Computed values

Q: What does r2SCAN give for O at the interface of a Σ13 (431)[-111] symmetric tilt bicrystal of fcc Cu (on Cu sites, solute coverage 1.02 atoms/nm²)?
A: The nearest-neighbour O–Cu spacing (minimum) is 1.97 Å, the O solute Bader net charge is -1.10 e and the GB expansion along the plane normal, referenced to the clean GB is -0.05 Å.